Calculated properties

v2-sregTM run on OsNaOCl₄ in C2/m, no. 12, two-dimensional (2D) nanosheet, N = 2 layers finished: WF = 7.04 eV
EV93 run on SnCd₂SiO₆ in R3, no. 146, neutral Cd antisite on the Sn site, cell size N_atoms = 40 finished: total magnetization of the cell = 1.997 Bohr magnetons, maximum site-projected spin moment = 0.231 Bohr magnetons
hybrid DFT (HSE06) run on cubic Rb3Bi in Fm-3m, (110) surface, 15.8 Å film finished: average nearest-neighbor distance ⟨d_NN⟩ = 3.795 angstrom, slab thickness between the outermost nuclei = 13.83 angstrom, separation of the closest pair of atoms = 3.650 angstrom
DD-RSH-CAM run on CaGe₂O₅ in Pbam, no. 55 finished: computed E_gap = 6.35 eV
DFT (r2SCAN) run on Zn₃NiZr₂ in P6₃/mmc, no. 194 finished: electronic density of states near the Fermi level (within about 0.4 eV) = 0.779 states/eV per atom
DFT-PBEsol run on Heusler InAu₂Er (1 1 0), d_slab = 4.9 Å finished: surface formation energy = 0.92 J m⁻²
SevenNet-l3i5 (machine-learned potential) run on Cu₂RbI₃ (1 0 0) in Pnma, no. 62, d_slab = 13.9 Å finished: surface formation energy = 0.05 J m⁻²
DFT (r2SCAN) run on TiTe4 in P4/mcc finished: volume = 30.3 A^3/atom